Computed values

## CdHgSe₂ (P3m1, no. 156), (112̄0) slab, film 6.5 angstroms in thickness
PW91 results
remark: doubtful: it includes the strain energy of another functional's geometry
surface energy σ: 0.26 J m⁻²

## Ga2NP (Pmn21), (100) surface, 7.0 Å film
MACE-MPA-0 (machine-learned potential) results
surface energy σ: 0.45 J m⁻²

## MnNiSeTe (P3m1, no. 156), (112̄0) slab, film 5.8 angstroms in thickness
PET-OMat-S (machine-learned potential) results
surface energy σ: 0.20 J m⁻²

## Zn₄S₃Se (Cm, no. 8), (010) slab, film 7.8 angstroms in thickness
r2SCAN+rVV10 results
remark: doubtful: it includes the strain energy of another functional's geometry
surface energy σ: 0.61 J m⁻²